crystal & symmetry & case & method & result \\
\hline
rhombohedral AlAg & No. 166 & - & PBE+rVV10L & electronic DOS in a window of about ±0.2 eV centered on the Fermi energy 0.354 states/eV per atom; mean carrier speed at the Fermi energy 9.579 10⁵ m/s \\
FePtNi & P3m1 & -0.5% biaxial strain in the (0001) plane & DFT-PBE & electronic DOS in a window of about ±0.2 eV centered on the Fermi energy 0.875 states/eV per atom; mean carrier speed at the Fermi energy 4.010 10⁵ m/s; spin polarization ratio near the Fermi energy -58.42 %; largest on-site spin moment 2.818 Bohr magnetons; strain energy 0.814 meV per atom; mean biaxial stress (tension positive) -2.060 GPa \\